Calculated properties

Crystal, Symmetry, System, Theory, Calculated minimum direct band gap [eV], observed
AlBN₂, "P-6m2, #187", -, r²SCAN0, 4.698, -
barium selenide (BaSe), "Fm-3m, #225", keeping the BaTe lattice, GW (G0W0@PBEsol), 3.506, "unstrained BaSe (NaCl structure, Fm-3m): smallest direct gap = 3.66 eV (2 K, at X)"
BeZnSe2, P3m1, +4.5% shear strain between [0001] and [11-20], HSE06@PBE, 3.096, -
CaCdF₄, "P4/mmm, #123", -0.8% equibiaxial strain in (100), GW (G0W0@PBEsol), 7.202, -
BiAlO₃, "R3c, #161", at 5 gigapascals, HSE03, 3.782, -
Ga6PAs5, Cm, -, HSE06@PBE, 1.130, -
ordered Mg₀.₅Cd₀.₅Te, "R3m, #160", -, HSE06, 1.963, -
Li₂VNbO₆, "Fm-3m, #225", -, HSE06, 1.748, -